The Fe interstitial in AlGa2Pt2 [P-3m1, no. 164] was studied in r2SCAN meta-GGA, where its Fe binding energy (one added atom) equals -0.91 eV, its relaxation volume Ω_rel of an interstitial iron atom equals 2.6 Å^3 and its net spin moment change of the simulation cell after inserting one iron atom equals 2.35 μB.

Within r2SCAN meta-GGA, BGeNi4 [P21/m, no. 11] is found to have a bulk elastic modulus of 203 GPa.

a zinc-blende mercuric selenide(110) slab [F-43m, no. 216] was studied in r2SCAN+rVV10, where its surface energy per unit area equals 0.31 J m⁻².

Within HSE06 hybrid DFT, NaCdSbS3 [C2/c] is found to have a calculated Eg of 2.18 eV.

a Cu2Si2Zr(110) slab [I4/mmm, no. 139] was studied in r2SCAN meta-GGA, where its E_vac − EF equals 4.56 eV.

Within r2SCAN meta-GGA, Al4AuErSi2 [R-3m, no. 166] is found to have a G of 55 GPa and an elastic modulus of 139 GPa.

Y2Ir2Al [Immm] was studied in DFT (PBEsol), where its crystal density equals 9.93 g/cm³ and its DOS at EF equals 0.52 per eV per atom.

Within r2SCAN+rVV10, the (120) surface plane of Cd3(AsO4)2 (cadmium arsenate) [P21/c, no. 14] is found to have a surface energy per unit area of 0.77 J m⁻².

eta-carbide-type Cu2OTi4 was studied in r2SCAN meta-GGA (remark: the magnetic order is undecided), where its net spin moment equals 0.32 Bohr magnetons per atom.

Within r2SCAN+rVV10, a Ge2P2Se5(01-12) slab [P-3m1, no. 164] (remark: perhaps lowered by a distortion) is found to have a surface energy per unit area of 0.22 J m⁻².

Within HSE06 (on a learned potential's structures, which DFT didn't relax again where its forces were small, with any size correction from that potential's own relaxations, and in HSE06's lattice), BaTi6O13 [P-1] (remark: here with no correction for the supercell's size) is found to have an O vacancy migration barrier for 3D diffusion (HSE06) of 1.48 eV.

Ruddlesden-Popper Mn2O7Sr3 was studied in r2SCAN meta-GGA, where its ΔEf equals -2.71 eV atom⁻¹.

Within r2SCAN+rVV10, Ag4Cd3Se9Sn2 [P1, no. 1] (no spin) is found to have a mean atomic volume of 27.7 Å³/atom.

Zr2Co2Ga [P4/mbm] was studied in r2SCAN meta-GGA, where its mean atomic volume equals 16.3 Å³/atom.

an OZr4(2-1-13) slab [R-3, no. 148] was studied in r2SCAN meta-GGA, where its E_vac − EF equals 3.61 eV.

Within r2SCAN+rVV10, ordered Mg0.5Cd0.5GeP2 [I-4, no. 82] is found to have a ΔEf of -0.28 eV atom⁻¹.

Within r2SCAN+U, Zn2MnTa2O8 [C2/c] is found to have a net spin moment of 0.00 Bohr magnetons per atom.

CsLuSe3Zn [Cmcm, no. 63] was studied in r2SCAN+rVV10, where its mean atomic volume equals 28.7 Å³/atom.

A15 niobium metal was studied in r2SCAN, harmonic, where its frequency of the lowest-lying optic mode at the Brillouin-zone centre (r²SCAN, imaginary taken as negative) equals 55 cm-1, its r2SCAN wavenumber of the highest optical mode at Γ excluding the non-analytical term equals 228 cm-1, its softest cell-doubling zone-boundary phonon in r2SCAN (imaginary frequencies given as negative) equals -86 cm-1, its largest-magnitude imaginary frequency in the r2SCAN phonon spectrum (shown as negative, 0 if none) equals -86 cm-1 and its maximum phonon energy ħω_max (r²SCAN) equals 236 cm-1.

Within r2SCAN meta-GGA, As2K2MgO10W [P1, no. 1] is found to have a net spin moment of 0.00 Bohr magnetons per atom.

The Pd interstitial in Ba2SiTe4 [P21/m, no. 11] was studied in the study of a defect in DD-RSH-CAM (with r2SCAN+rVV10's lattice and size correction), where its EC − ED (DD-RSH-CAM) equals 1.87 eV and its min(ET − EV, EC − ET) for the deepest defect level in DD-RSH-CAM equals 0.29 eV.

CuGa3Pr2 [P3m1, no. 156] was studied in r2SCAN meta-GGA, where its ΔEf equals -0.63 eV atom⁻¹.

an ErSbTi(001) slab [I4/mmm, no. 139] was studied in r2SCAN meta-GGA, where its E_vac − EF equals 2.54 eV.

Within r2SCAN meta-GGA, interstitial S in SrPr4Sn15 [P4/mmm] (remark: 4f moments left out) is found to have a net spin moment change of the simulation cell after inserting one sulfur atom of 0.00 μB.

Within a search for surface states (r2SCAN), SnB4O7 (tin tetraborate) [Pmn21, no. 31] is found to have a calculated in-gap extent of unoccupied surface states below the bulk CBM of 1.24 eV, a calculated in-gap extent of occupied surface states above the bulk VBM of 0.00 eV and a calculated total extent of surface states into the band gap of 1.24 eV.

Within r2SCAN meta-GGA, Gd2O9W2 [P21/c, no. 14] is found to have a ΔEf of -2.98 eV atom⁻¹. In experiments on Gd2O9W2 (P21/c), the formation enthalpy is -3795 kJ/mol (298 K).

ordered ZnTe0.8Se0.2 [P3m1, no. 156] was studied in r2SCAN meta-GGA, where its bulk elastic modulus equals 52 GPa.

α-Na2PtO3 [C2/c] was studied in HSE06 hybrid DFT, where its calculated Eg equals 3.22 eV.

Within the study of doping limits (r2SCAN+rVV10, against HSE06's band edges), β-tellurium dioxide [Pbca, no. 61] is found to have an E_CBM − E_pin for n-type doping of 0.25 eV.

Within r2SCAN+rVV10, rock-salt indium monotelluride is found to have a formation energy E_f of the most favorable swap defect between two different elements of 1.39 eV.

Within r2SCAN+rVV10, wurtzite magnesium selenide is found to have a G of 17 GPa and an elastic modulus of 45 GPa.

Within r2SCAN+rVV10, against HSE06's band edges, Rh incorporated on the Ag sublattice in Ag2HgSiTe4 [I-42m, no. 121] is found to have a donor CTL below the CB minimum of 0.40 eV, a depth of the deepest CTL from the closest band edge of 0.27 eV and a defect luminescence band maximum of 0.26 eV.